Computed values

With PBEsol on HSE06 geometries, we obtain for Mo_Ga in GaN (charge +1, spin 1, about C3v symmetry) a net spin on all the Ga atoms of 0.19 electrons, a net spin on all the Mo atoms of 1.45 electrons and a net spin on all the N atoms of 0.37 electrons.

Calculations on Si on Ga's site next to Te on P's site in zinc-blende GaP (F-43m) (charge +1, spin 1/2, about C3v symmetry) with HSE (remark: this charge is never the stable one) yield a net spin on all the Ga atoms of 0.28 electrons, a net spin on all the P atoms of 0.27 electrons, a net spin on all the Si atoms of 0.41 electrons and a net spin on all the Te atoms of 0.04 electrons.

Calculations on W on In's site in InGaZnO4 (P2/m) (Ga and Zn ordered in rows, charge +2, spin 1/2, on the In site with 6 O at a mean 2.19 Å, about Ci symmetry) with r²SCAN on HSE06 geometries (remark: sensitive to the k-mesh) yield a net spin on all the Ga atoms of 0.01 electrons, a net spin on all the In atoms of 0.04 electrons, a net spin on all the O atoms of 0.21 electrons, a net spin on all the W atoms of 0.74 electrons and a net spin on all the Zn atoms of 0.00 electrons.

With DD-PBE0 on HSE06 geometries, we obtain for the Zn_Ga-N_O complex in β-Ga2O3 (C2/m, #12) (charge +3, spin 1/2, on the Ga site with 4 O at a mean 1.84 Å and the O site with 3 Ga at a mean 1.91 Å, about Cs symmetry) a net spin on all the Ga atoms of 0.03 electrons, a net spin on all the N atoms of 0.66 electrons, a net spin on all the O atoms of 0.29 electrons and a net spin on all the Zn atoms of 0.02 electrons.